- Co2CuAl in Fmmm, no. 69: HISS (remark: doubtful: the cell isn't fully relaxed) net magnetic moment μ 0.9 μ_B/atom
- TiSi3C4 in Cm, no. 8: optB88-vdW (remark: doubtful: it includes the strain energy of another functional's geometry) ΔHf -0.2 eV per atom